DFT results

According to HSE06, the (001) facet of dilanthanum triselenide (La2Se3) (space group P21/m, #11) (d_slab = 8.4 Å) has an electron affinity (EA) of 2.65 eV.